Simulation summary

At the r2SCAN level, Hg$_{2}$GeSe$_{4}$ in I$\bar{4}$ shows a D$_{calc}$ of 6.89 g cm⁻³, a decomposition energy ΔE$_{d}$ (compound minus competing phases) of -9 meV per atom and a cohesive energy E$_{c}$ of 2.42 eV atom⁻¹. Experiment gives it a density of 7.2 g/cm³ (tetragonal, low-temperature modification, calculated from X-ray cell). At the r²SCANh level, Ti$_{3}$Pb$_{2}$O$_{8}$ in P2$_{1}$/m (spin-unpolarized) shows a calculated VBM–CBM gap of 3.6 eV.